compound & symmetry & system & method & ⟨d$_{NN}$⟩ [Å] & shortest bond length from Se to its first coordination sphere [Å] & maximum first-shell bond length around selenium [Å] \\
\hline
ordered Mg$_{0.4}$Cd$_{0.6}$Se & R-3m & +3.6% shear strain between [1-100] and [11-20] & HSE06 & 2.758 & 2.726 & 2.863 \\